Simulation summary

* CsCaCO$_{3}$F [P$\bar{6}$m2, hexagonal]: PBEsol elastic stiffness constant C$_{33}$ 88.77 GPa, elastic stiffness constant C$_{44}$ 17.38 GPa, Poisson's ratio (Voigt–Reuss–Hill average) 0.328, isotropic aggregate V$_{P}$ 4.653 km/s, aggregate shear-wave velocity V$_{S}$ 2.353 km/s, Debye temperature from elastic constants 312.4 K
* TiZrSnS$_{6}$ [Cm, monoclinic], +0.8% equibiaxial strain in (001): DD-RSH-CAM calculated bandgap 1.5 eV
* ordered HgSe$_{0.5}$Te$_{0.5}$ [P3m1, trigonal], at 0.5 GPa: PET-MAD-S 1.6 (machine-learned potential) average volume per atom 32 Å³/atom
* PtNi$_{5}$ [Cmmm, orthorhombic]: HSEsol D(E) averaged from about 0.2 eV below to about 0.2 eV above E$_{F}$ 0.346 states/eV per atom, DOS spin polarization near E$_{F}$ -43.28 %, maximum spin magnetic moment on a single atom 1.098 Bohr magnetons